First-principles data

Calculations on an O atom (of a hydroxyl; neighbours Zn at 2.10 Å (which has 4 O), In at 2.28 Å (5 O), In at 2.36 Å (6 O); H at 0.998 Å; 1.0 Å from the defect) at interstitial H (charge +1; as a hydroxyl; nearest metals Zn at 2.5 Å, In at 2.6 Å, In at 2.7 Å, In at 3.1 Å and Ga at 3.2 Å) in amorphous In-Ga-Zn oxide (In:Ga:Zn = 5:1:6) with LAK with a full core hole on r2SCAN geometries (remark: such values missed their lab check; a learned potential made the glass) yield an O K-edge absorption onset shift relative to the same atom without the defect of 1.88 eV and an O K-edge NEXAFS centroid shift referenced to the same atom without the defect of 0.75 eV.